Computed values

- reaction Ti(CH3CH(CH3)OH)(CH3CH(CH3)O)3(NH2)* → Ti(CH3CH(CH3)O)3(NH2)* + CH3CH(CH3)OH* on N/Ti-terminated TiN(100): rev-vdW-DF2 breaking Ti-O bond distance at the TS 3.39 Å, ν‡ (magnitude of the imaginary frequency, fixed slab) 46 cm^-1, net QTAIM charge on the adsorbate in the transition state -0.62 e, zero-point energy correction to the forward activation energy -0.04 eV